Computed values

1. O interstitial in an amorphous In-Ga mixed oxide (In:Ga = 1:1 by moles of metal), at a site where it rests at charge 0 as a peroxide ion, with O bonded to Ga at 1.89 Å, In at 2.21 Å, and O bonded to In at 2.15 Å, Ga at 2.27 Å, In at 2.37 Å: HSE06 (relaxed in HSE06) (remark: a learned potential made the glass; not checked against measurements, and a related check on crystals missed; the RPA puts such levels lower in energy; one site in one model) (0/−2) thermodynamic transition level below the conduction band edge 1.25 eV
2. zinc-blende SiC, silicon-site platinum, 3C polytype, charge 0, spin 1, about Cs symmetry, nucleus: C with 4 Si at 1.88 to 1.89 Å, 4.78 Å from the atom with the most spin, mean of 4 alike: r²SCAN on HSE06 geometries (remark: the ground state is unsure) Voronoi spin population of the atom 0.029 electrons
3. Al diffusion within the Σ5 symmetric tilt grain boundary with (310) boundary plane and [001] tilt axis in fcc Rh: RPBE (remark: the same calculation in r2SCAN missed its lab check; may depend on the cell's width) barrier to aluminum migration by an interstitial or interstitialcy mechanism along [001] 1.44 eV
4. splitting of surface-bound SiH2Cl2 into surface-bound SiH2Cl and Cl on the Ni/Si-terminated (111) face of NiSi already carrying 2.6 PF3 adsorbates per square nanometer, A = 1.16 nm²: RPBE//rev-vdW-DF2 (remark: the saddle is mainly another motion than the bond's breaking) Ea of the reverse step, with the products adsorbed apart as the reference 1.93 eV, ETS relative to the gas-phase reactant 1.36 eV
5. free-standing (101) slab of polar orthorhombic (Pca21) Hf0.5Zr0.5O2 with 8 cation layers, polar axis along c, alternating Hf/Zr layers, 3 F⁻ added to the positive face and 3 F substituted for O on the negative face per 1×2 cell (74 Å²): one-shot HSE06 on r²SCAN+rVV10 orbitals and geometries (remark: not checked against measurements; includes the effect of the field from its faces' net charge; the bare film is only metastable) E(modified film + released H2O) − E(bare film + consumed HF), per pair of charges added to the faces -3.119 eV
6. Ru/o-HfO2/Ru stack in short circuit ((111)-oriented Pca2_1 film, (0001)-oriented metal), 6 cation planes thick, hcp Ru strained to fit the film, abrupt single-domain model, polarization counted from cubic fluorite, with 1/2 H added for each outermost cation at its top interface, polarized away from the top interface: TASK on r²SCAN+rVV10 geometries (remark: not checked against measurements) ΔΦBn (top interface, vs. stoichiometric interface) 0.21 eV
7. Si3N4 (amorphous, surface NH2: 4.3 nm⁻², surface NH: 4.3 nm⁻²), band of the bend of NH bonded to Hf and two Si (the lower in wavenumber of 2 such; one mode per cell) at the reacting site after the step N-H* + Hf(NMe2)4 → N-Hf(NMe2)3* + HNMe2, simulation cell of 1.2 nm²: GGA-PBEsol (remark: not checked against measurements; one small patch, and a learned potential made the glass; the product may have lower forms) IR intensity per cell with the field normal to the surface 52 km/mol
8. clean Si0.75Ge0.25(001)-2×1, band of the scissor of AsH2 bonded to Si (one mode per cell) at the reacting site after the step AsH3(g) → AsH2* + H* (at the two atoms of one dimer (bare Si and bare Si)), 2.4 nm² cell: r²SCAN+rVV10 (remark: not checked against measurements; the product may have lower forms) IR intensity per cell with the field normal to the surface 1.0 km/mol